DFT results

Within rev-vdW-DF2, the band of the scissor of CH2 bonded to C and N (mixed with the antisymmetric deformation of CH3 bonded to C; one mode per cell) at the reacting site after the step Si-H* + Hf(NEtMe)4 → Si-NEtMe* + HfH(NEtMe)3 on Si(100)-(2×1), with one H on each dimer atom (1.2 nm² cell) (remark: not checked against measurements; the product may have lower forms) is found to have an IR band intensity per simulation cell (electric field along the surface normal) of 0.6 km/mol.